Q: What does HSE06 give for Rb₂TeS₂ in Cmc2₁, orthorhombic?
A: The calculated min. direct gap is 1.990 eV.